Calculations on In2GaAlP4 [I-42m] with DFT-HSE06 yield a theoretical minimum direct band gap of 2.194 eV. Calculations on Li6PO5F [F-43m] with DSH yield a theoretical minimum direct band gap of 10.14 eV. Calculations on In2BP3 [I-4m2] (uniaxial [001] strain of +3%) with DFT-HSE06 yield a theoretical minimum direct band gap of 1.087 eV. Calculations on In2ZnS2Se2 [P1] (under 6 GPa pressure) with SCAN0 yield a theoretical minimum direct band gap of 3.178 eV.